DFT results

OH-terminated α-cristobalite SiO2(101), 4.9 single SiOH/nm², reaction O-H* + SiMe2(NMe2)2 → O-SiMe2(NMe2)* + HNMe2 (first ligand exchange), 1.63 nm² cell by ωB97M-V//r2SCAN+rVV10 (remark: r2SCAN+rVV10 missed its lab check on barriers; a higher saddle may lie on the way) → forward reaction barrier from the adsorbed state 0.44 eV, apparent activation energy (TS relative to the separated reactants) -0.53 eV
otherwise clean Si(001)-2×1, reaction SiH2Cl* → SiH2* + Cl* (decomposition of an adsorbed fragment; the group's Cl moves to a surface Si atom that is three or more bonds from its site, and its Si atom bonds to a surface Si atom that is two bonds from its site) at the two atoms of one dimer (Si-SiH2Cl and Si-Cl), 2.36 nm² cell by rev-vdW-DF2//r2SCAN+rVV10 (remark: r2SCAN+rVV10 missed its lab check on barriers; a state with two lone dangling bonds may have a lower, spin-polarized form) → E_act 0.57 eV, activation energy for the back reaction 0.92 eV